First-principles data

Q: What does LDA give for D023 Al<sub>3</sub>Zr?
A: The density of states within about 0.4 eV of the Fermi energy is 0.271 states/eV per atom.

Task: estimate the LDA result for a 2D form of S<sub>4</sub>SnZr.
Answer: VBM depth below vacuum 6.68 eV

Task: estimate the PBEsol0 result for a (11-20)-oriented film of AlBN<sub>2</sub> (~8 Å slab cut parallel to the {110} planes of the cubic parent structure).
Answer: computed band gap 4.44 eV

Task: estimate the PBEsol result for CaO<sub>6</sub>SrTi<sub>2</sub> (space group Fm-3m).
Answer: ρ<sub>calc</sub> 4.573 g cm⁻³, average nearest-neighbor distance 2.096 Å, unit-cell edge length a 7.742 Å, average distance from Sr to its 12 nearest neighbors 2.737 Å and average distance from Ca to its 12 nearest neighbors 2.737 Å

Q: What does r2SCAN give for Bi<sub>4</sub>Gd<sub>3</sub>LaPt<sub>4</sub> (space group P-43m)?
A: The ω<sub>max</sub>(Γ) of the simulation cell is 152.7 cm-1, the largest local spin magnetic moment μ<sub>spin</sub> is 7.045 Bohr magnetons and the ΔE<sub>mix</sub> vs. F-43m GdPtBi and F-43m LaPtBi is 6.031 meV per atom.

Task: estimate the r2SCAN+D3(BJ) result for Al<sub>5</sub>As<sub>4</sub>GaSb<sub>2</sub> (space group Cm).
Answer: effective mass of electrons 0.35 m_e

Task: estimate the PBEsol result for aluminum-site silicon (Si<sub>Al</sub>) in AlAs<sub>3</sub>GaIn (space group P3m1) (11.1% Si doping).
Answer: unit-cell edge length a 4.119 Å, c-axis length 10.06 Å, mean dopant–neighbour distance over the 4 closest atoms 2.445 Å and volume change per atom 0.353 %

Task: estimate the PBE result for nickel-site cobalt (Co<sub>Ni</sub>) in cubic Laves phase Ni<sub>2</sub>Y (substitution level 1/16).
Answer: unit-cell edge length a 7.182 Å, mean dopant–neighbour distance over the 6 closest atoms 2.527 Å and volume change per atom -0.250 %

Task: estimate the MACE-MPA-0 (machine-learned potential) result for a neutral vacant platinum site (Va<sub>Pt</sub>) in Ga<sub>3</sub>PtY (space group I-4m2) (25-atom cell, μ<sub>i</sub> = μ<sub>i</sub>(pure element)).
Answer: energy of formation 1.82 eV

Task: estimate the LDA result for a (001)-oriented film of SiTi (approx. thickness 10 Å, Cu instead of the outermost Si).
Answer: average nearest-neighbor distance 2.419 Å, separation of the outermost nuclei along the surface normal 8.772 Å and separation between a replacement atom and the closest atom in the rest of the thin film 2.307 Å

Q: What does PBEsol give for lanthanum-site barium (Ba<sub>La</sub>) in LaNaNbO<sub>6</sub>Sc (space group C2/m) (substitution level 1/4)?
A: The total magnetic moment per cell is 0.991 Bohr magnetons and the largest local spin magnetic moment μ<sub>spin</sub> is 0.150 Bohr magnetons.

Q: What does LDA give for a 2D form of 1T-PtSSe (N = 4 layers) (remark: doubtful)?
A: The density of states within about 0.2 eV of the Fermi energy is 0.154 states/eV per atom.